Calculated properties

tetragonal TiTaC₂ (P4/mmm, #123) was studied in the RPA on formation and cohesion (on r²SCAN's orbitals) (remark: from hcp Ti), where its ACFDT-RPA formation energy equals -0.89 eV atom⁻¹.